Simulation summary

the gas-phase silylation SiH(CH3)3 + Si2H6 → CH3SiH(CH3)SiH3 + SiH3CH3 by ωB97M-V//ωB97X-D3(BJ) (remark: not checked against measurements) => ΔHr(T = 298 K) 7.3 kJ mol⁻¹, Gibbs free energy of reaction at 100 °C and 1 bar 2.1 kJ mol⁻¹, Gibbs free energy of reaction at 200 °C and 1 bar 1.0 kJ mol⁻¹, Gibbs free energy of reaction at 300 °C and 1 bar 0.0 kJ mol⁻¹, Gibbs free energy of reaction at 400 °C and 1 bar -1.0 kJ mol⁻¹
gas-phase reaction Al(EtCp) → Al(CH3) + cyclo[C(CH2)CHCHCHCH] by PBE0-D3(BJ) (remark: not checked against measurements) => ΔHr(T = 298 K) 270.1 kJ mol⁻¹, ΔS at 298 K and 1 bar 168 J/(mol K)